Compound	Case	Functional	Remark	Result
clean (-111)-oriented monoclinic HfO₂ surface	Cl atom (bonded to Zr) of intact adsorbed ZrCl4, adsorbate coverage of 0.76 per nm²	HSE06 ΔSCF on r2SCAN+rVV10 geometries	its lab check passed, but had no case like this; partly dissociated, with a bond stretched by over 18%	core-level Cl 2p3/2 binding energy (from the vacuum level of the adsorbate-free surface, calibrated to one measured line) 203.83 eV
α-quartz SiO2(0001) with 9.7 geminal silanols per nm²	Cl atom (bonded to Al; accepting an H bond from O) of intact adsorbed AlMe2Cl, coverage 0.70 per nm²	PBEsol ΔSCF on r2SCAN+rVV10 geometries	its lab check passed, but had no case like this	core-level Cl 2p3/2 binding energy (from the vacuum level of the adsorbate-free surface, calibrated to one measured line) 204.26 eV
clean Si(100)-p(2×2) with buckled dimers	Cl atom (bonded to Ga, and to Si of the surface; one of 2 alike) of intact adsorbed GaCl3, adsorbate coverage of 0.85 per nm²	HSE06 ΔSCF on r2SCAN+rVV10 geometries	its lab check passed, but had no case like this; partly dissociated, with a bond stretched by over 18%; at best metastable, as a reacted form is lower	core-level Cl 2p3/2 binding energy (from the vacuum level of the adsorbate-free surface, calibrated to one measured line) 204.23 eV
bare CoSi2(111), ending in a Si-Co-Si trilayer	Cl atom (bonded to Si and Co of the surface) of reacted SiMe2Cl2 (split into C2H6ClSi (on Co) and Cl (on Co and Si)), coverage 0.91 per nm²	PBEsol ΔSCF on r2SCAN+rVV10 geometries	its lab check passed, but had no case like this; other products may be lower	core-level Cl 2p3/2 binding energy (from the Fermi level, calibrated to one measured line) 198.90 eV
clean α-Al₂O₃(0001) slab	Cl atom (bonded to Ta; Cl-Ta 2.44 Å) of intact adsorbed TaCl5, adsorbate coverage of 0.73 per nm²	r2SCAN ΔSCF on r2SCAN+rVV10 geometries	its lab check passed, but had no case like this	core-level Cl 2p3/2 binding energy (from the vacuum level of the adsorbate-free surface, calibrated to one measured line) 202.83 eV
bare (010) surface of NiSi (space group Pnma, b < a and b < c)	Cl atom (bonded to Ta; Cl-Ta 2.35 Å) of intact adsorbed TaCl5, adsorbate coverage of 0.89 per nm²	r2SCAN ΔSCF on r2SCAN+rVV10 geometries	its lab check passed, but had no case like this; the thin slab distorts; the surface is metastable, as it has a lower form; at best metastable, as a reacted form is lower; a charge-transfer final state, so the main line may lie higher	core-level Cl 2p3/2 binding energy (from the Fermi level, calibrated to one measured line) 198.09 eV
AlN(10-10) with one NH₂ on each surface Al atom and one H on each surface N atom	Cl atom (in CH3AlCl; bonded to Al; accepting 3 H bonds from N) of the adsorbed product of the step N-H* + AlMe2Cl → N-AlMeCl* + CH4, adsorbate coverage of 1.08 per nm²	r2SCAN ΔSCF on r2SCAN+rVV10 geometries	its lab check passed, but had no case like this; the product may have lower forms	core-level Cl 2p3/2 binding energy (from the vacuum level of the adsorbate-free surface, calibrated to one measured line) 203.27 eV
bare Ir(111)	Cl atom (in Cl5W; bonded to W) of reacted WCl6 (split into Cl5W (on Ir) and Cl (on Ir)), coverage 0.98 per nm²	PBEsol ΔSCF on r2SCAN+rVV10 geometries	its lab check passed, but had no case like this; other products may be lower; a charge-transfer final state, so the main line may lie higher	core-level Cl 2p3/2 binding energy (from the Fermi level, calibrated to one measured line) 197.83 eV
(111) surface of TiN with a full oxygen overlayer where the next nitrogen layer would lie and hydrogen on every third oxygen atom	Cl atom (bonded to Mo, and to Ti of the surface; accepting an H bond from O; one of 2 alike) of intact adsorbed MoCl5, adsorbate coverage of 1.08 per nm²	RPBE ΔSCF on r2SCAN+rVV10 geometries	its lab check passed, but had no case like this; an idealized termination; may be in another magnetic state; a bond of the surface opens	core-level Cl 2p3/2 binding energy (from the Fermi level, calibrated to one measured line) 197.77 eV
bare Mo(110) surface	Cl atom (in Cl3W; bonded to W, and to 2 Mo of the surface; Cl-W 2.44 Å, Cl-surface Mo 2.60 to 2.65 Å) of the adsorbed product of the step WCl4* → WCl3* + Cl* (earlier: WCl5 dissociates at its bond to Cl), adsorbate coverage of 0.89 per nm²	r2SCAN ΔSCF on r2SCAN+rVV10 geometries	its lab check passed, but had no case like this; the product may have lower forms	core-level Cl 2p3/2 binding energy (from the Fermi level, calibrated to one measured line) 199.68 eV
O-precovered Ru(0001) (0.25 ML, hcp sites, 2×2)	Cl atom (bonded to 3 Ru of the surface; one of 2 alike) of reacted Si(nPr)Cl3 (split into C3H7ClSi (on O and Ru) and 2 × Cl (on Ru)), adsorbate coverage of 0.99 per nm²	RPBE ΔSCF on r2SCAN+rVV10 geometries	its lab check passed, but had no case like this; other products may be lower	core-level Cl 2p3/2 binding energy (from the Fermi level, calibrated to one measured line) 198.55 eV
pristine (001) facet of C54-type TiSi₂	Cl atom (in Cl3Si; bonded to Si, and to Ti of the surface; one of 2 alike) of reacted SiCl4 (split into Cl3Si (on Si and Ti) and Cl (on Ti)), adsorbate coverage of 0.64 per nm²	PBEsol ΔSCF on r2SCAN+rVV10 geometries	its lab check passed, but had no case like this; the thin slab distorts; the surface is metastable, as it has a lower form; other products may be lower	core-level Cl 2p3/2 binding energy (from the Fermi level, calibrated to one measured line) 200.09 eV
β-Si₃N₄(0001) slab terminated by 6.0 NH₂ and 6.0 NH per square nanometer of surface	Cl atom (bonded to Si; one of 2 alike) of intact adsorbed SiCl2, adsorbate coverage of 0.67 per nm²	PBEsol ΔSCF on r2SCAN+rVV10 geometries	its lab check passed, but had no case like this; at best metastable, as a reacted form is lower	core-level Cl 2p3/2 binding energy (from the vacuum level of the adsorbate-free surface, calibrated to one measured line) 202.68 eV